Compound	System	Functional	Remark	Unit-cell length along the metal–oxygen chain direction [Å]	Lattice constant along the halide-bridged axis [Å]	Thickness d (outermost atomic plane to outermost atomic plane) [Å]	M–M bond alternation across the halogen bridges, long minus short [Å]	Change in electrostatic potential from the vacuum below to the vacuum above [V]
monolayer TaOClBr of NbOI2 type, Cl-top and Br-bottom	initialized with a polar distortion and relaxed	GGA-PBEsol	not checked against measurements; it has no polar well	3.841	6.767	4.04	0.900	-0.433